First-principles data

Compound & Space group & Case & Functional & Remark & Seebeck coefficient α for a doping density of 1e+18/cm³ at 300 K [μV/K] & Seebeck coefficient α for a doping density of 1e+19/cm³ at 300 K [μV/K] & Seebeck coefficient α for a doping density of 1e+20/cm³ at 300 K [μV/K] & Seebeck coefficient α for a doping density of 1e+21/cm³ at 300 K [μV/K] \\
\hline
BaMgSi & P4/nmm & electrons & r2SCAN with spin–orbit coupling & The undoped crystal's own electrons and holes change the coefficient by 10 μV/K or more up to 10²⁰ per cm³ at 300 K, up to 10²⁰ at 600 K and up to 10²⁰ at 900 K, and the second set's often at heavier doping and lower temperature too. Those values, of which some even have their sign reversed, hang on the overlap, and on giving electrons and holes the same relaxation time. r2SCAN can close a real gap. HSE06 gives these bands no gap & 11 & 11 & 8 & -16 \\